Computed values

| Crystal | Symmetry | Theory | Volume [Å³/atom] |
|---|---|---|---|
| MgCdCu₄P₄ | C2/m, monoclinic | MACE-MPA-0 (machine-learned potential) | 16.5 |